Simulation summary

Crystal; System; Method; Remark; Result
interstitial molecular O2 in amorphous gallium zinc oxide (Ga:Zn = 1:5); at a site beside a void where it rests at charge 0 as a triplet O2 molecule, with O bonded to Zn at 2.29 Å, and O bonded to Zn at 2.44 Å, Fermi level at the conduction band minimum, against O2 gas; HISS; "a learned potential made the glass; not checked against measurements, and a related check on crystals missed; without dispersion; one site in one model; includes a lasting rearrangement of the glass"; formation energy (charge -2) -1.06 eV
4H-SiC; pair made of a vacant silicon site and an oxygen-on-carbon substitution, 4H polytype, charge +1, spin 3/2, on the hexagonal site of C and the quasi-cubic site of Si, about Cs symmetry, nucleus: O with 3 Si at 1.84 Å, part of the defect, 3.52 Å from the atom with the most spin; DD-PBE0 on HSE06 geometries; "a state with opposed spins is lower; not HSE06's ground state"; "isotropic ¹⁷O hyperfine coupling a -0.89 MHz; axial ¹⁷O hyperfine coupling b (A∥ = a + 2b) -0.75 MHz; quadrupole coupling eQVzz/h of ¹⁷O 6.33 MHz; net spin on the atom (in its Voronoi cell) 0.021 electrons"